Computed values

Crystal	Symmetry	Case	Functional	Remark	Result
Re8OsSiAs20	C2/m	(100) surface	r2SCAN+rVV10	-	ionization potential 5.00 eV
LiInHfZrS₆	C2, no. 5	-	r2SCAN+rVV10	-	computed E_g 1.52 eV
lithium metaarsenate	Pnna, no. 52	-	HISS	-	computed bandgap energy E_g from HISS 5.68 eV; computed E_g^dir − E_g (HISS) 0.00 eV
Cs₂NaGdH₂F₄	P3̄m1, no. 164	-	hybrid DFT (HSE06)	the magnetic order is undecided	net spin moment 0.70 μB per atom
AuVO₄ (gold vanadium oxide)	C2/c, no. 15	-	r2SCAN+U	-	E_form -1.41 eV/atom
MgHgSeS	R3m, no. 160	-	hybrid DFT (HSE06)	-	computed min. direct gap 1.24 eV; computed E_g (with SOC) 1.12 eV
LiZn₂BO₄	I4̄2m, no. 121	v_O	r2SCAN, against HSE06's band edges	-	thermal ionisation energy of the V_O donor to the conduction band 2.28 eV; deepest defect level measured from the nearest band edge 2.37 eV
CsNaCa₆Si₂As₂(001) surface	P2/m, no. 10	-	DFT (r2SCAN)	-	ionization potential 1.65 eV